compound & space group & case & method & result & experimental value \\
\hline
Rh3Lu2Ge & R-3m & (11-23) surface plane & r²SCAN & electron work function 3.94 eV & - \\
rock-salt LaAs & Fm-3m & - & r2SCAN+rVV10 & mass density 6.03 g/cm^3; E_coh 5.48 eV per atom; DOS(E_F) 0.02 per eV per atom & cohesive energy = 1039 kJ/mol (heats of formation) \\
RuV2 & I4/mmm & - & r2SCAN+rVV10 & heat of formation -0.37 eV per atom & - \\
PtCo7 & Fm-3m & single gold impurity atom & r²SCAN & dissolution energy of gold 0.25 eV; gold solution energy E_sol at saturation 0.25 eV; change in crystal volume on incorporating a single gold impurity 6.5 Å^3 & - \\